DFT results

r2SCAN, with the LDA for the positron, unrelaxed predicts that GaTiCo2 (Fm-3m) (vacancy: Co) has a positron lifetime τv with a vacancy on the Co site of 176 ps.